## rhombohedral Mo3S5Se (space group R3), same cell size and shape as Zr3S5Se
r2SCAN+SOC results
calculated band gap: 0.47 eV

## trigonal HfTi2GeC4 (space group P3m1), same cell size and shape as HfTi2SiC4
GLLB-SC results
calculated band gap: 1.63 eV